CsRbV2N4 (F-43m) | DFT-HSE06 | density: 4.473 g cm⁻³ | nearest-neighbor distance averaged over all atoms: 2.191 Å | lattice constant a: 8.236 Å | average bond length from Rb to its 20 closest atoms: 3.475 Å | average bond length from Cs to its 20 closest atoms: 3.476 Å
AlGaCuZr (Pmmm, #47) | PET-OMAD-S (machine-learned potential) (remark: without LO-TO splitting) | highest-frequency Γ mode without LO–TO splitting: 322 1/cm
Ti3S3Se2Te (P3m1) | rVV10 (remark: without LO-TO splitting) | highest-frequency Γ mode without LO–TO splitting: 352 1/cm
Al<sub>2</sub>Te<sub>3</sub>Se<sub>2</sub> (Cm, #8) | DFT (LDA) | ε<sub>s</sub>: 23
YPt2Ag (I4/mmm) | BEEF-vdW | near-Fermi-level density of states (DOS, window half-width ≈ 0.2 eV): 0.288 states/eV per atom | average Fermi velocity: 7.419 10⁵ m/s
LaYCuZn (F-43m) | DFT-HSE06 | elastic stiffness c44: 30.62 GPa | Poisson's ratio (Hill): 0.276 | longitudinal wave velocity of the polycrystalline aggregate: 3.960 km/s | isotropic aggregate V<sub>S</sub>: 2.203 km/s | Debye temperature from elastic constants: 252.3 K
Cu<sub>3</sub>K<sub>2</sub>RbAs<sub>2</sub> (R-3m, #166) | OFR2 | hole effective mass (harmonic mean over directions): 0.750 m_0
Pd<sub>3</sub>Mg<sub>2</sub>Ca (P4/mmm, #123) | optPBE-vdW | bulk modulus B<sub>0</sub>: 77 GPa
RbO2Cl (Cmcm) | HSE06+BSE | binding energy E<sub>b</sub> of the lowest-energy direct exciton: 3.410 eV | lowest optically allowed excitonic transition energy: 3.799 eV
H₂AlCl₅ (P1, triclinic) | r2SCAN+D3(BJ) | density: 1.855 g cm⁻³ | nearest-neighbor distance averaged over all atoms: 1.683 Å | lattice constant a: 5.139 Å | lattice constant b: 6.379 Å | unit-cell edge length c: 6.529 Å | average Al-site bond length (4 nearest neighbors): 2.162 Å
AlZr<sub>5</sub> (Cmmm, #65) | DFT-PBEsol | isotropic aggregate V<sub>S</sub>: 2.368 km/s | Debye temperature from elastic constants: 286.9 K
Mg<sub>3</sub>NF<sub>3</sub> (Pm-3m, #221) | DFT-HSE06 | computed electronic band gap: 5.3 eV
CsCu4P3 (R-3m) | DFT-PBEsol (remark: without LO-TO splitting) | highest-frequency Γ mode without LO–TO splitting: 339 1/cm
Cd<sub>4</sub>RbP<sub>2</sub>As (R-3m, #166), (0001)-plane biaxial strain: +1% | r2SCANh | atomic volume: 26 Å³ per atom
NiNbGe (I4/mmm, #139) | SOGGA11 | near-Fermi-level density of states (DOS, window half-width ≈ 0.2 eV): 0.743 states/eV per atom
ZnBeMgTe<sub>3</sub> (P3m1, #156) | DFT-PBEsol | long-wavelength refractive index n<sub>∞</sub> averaged over polarisation directions: 2.705
Mo3Co (Cmmm) | DFT-PBEsol | bulk modulus B<sub>0</sub>: 277 GPa
LuGeTe (P4/nmm, #129), fixed ScGeTe cell | DFT-HSE06 | computed electronic band gap: 0.0 eV
CuAu-ordered GaAlAs2 (P-4m2), -2.25% biaxial strain in the (100) plane, other dimensions held | DFT-r2SCAN | strain energy E<sub>s</sub>: 14.36 meV per atom | average in-plane stress (tensile positive): -4.600 GPa
Pt<sub>3</sub>La (Pm-3m, #221) | DFT-r2SCAN | λ<sub>ep</sub>: 0.261 | electron MFP at 300 K: 12.10 nm
HfMoB4 (P6/mmm) | DFT-PBEsol | near-Fermi-level density of states (DOS, window half-width ≈ 0.2 eV): 0.363 states/eV per atom | shear modulus (VRH average): 216.1 GPa | Hill Young's modulus E<sub>H</sub>: 520.1 GPa | elastic stiffness c11: 604.2 GPa | elastic stiffness c12: 132.1 GPa | elastic stiffness c13: 169.3 GPa
PtSnS<sub>4</sub> (Imma, #74) | HSE12 | computed electronic band gap: 1.9 eV
GaZn<sub>2</sub>Hf<sub>3</sub> (P4/mmm, #123) | PET-OMat-S (machine-learned potential) | shear modulus (VRH average): 41.86 GPa | Hill Young's modulus E<sub>H</sub>: 111.1 GPa | elastic stiffness c11: 143.6 GPa | elastic stiffness c12: 94.30 GPa | elastic stiffness c13: 88.17 GPa | elastic stiffness c33: 136.0 GPa
FeAgSb (P4/nmm, #129) | DFT-r2SCAN | density: 8.466 g cm⁻³ | nearest-neighbor distance averaged over all atoms: 2.781 Å | lattice constant a: 4.098 Å | unit-cell edge length c: 6.667 Å | average Ag-site bond length (9 nearest neighbors): 2.863 Å